Simulation summary

SbTe3 (P-3m1) / r2SCAN+rVV10 / mean atomic volume: 32 Å³ per atom
cubic Y(BF4)3 (Fm-3c, cubic) / r2SCAN / mean atomic volume: 14 Å³ per atom
ZrMoN2 (Pnma) / r2SCAN / mean atomic volume: 11 Å³ per atom
PaNF (R-3m) / r2SCAN / mean atomic volume: 15 Å³ per atom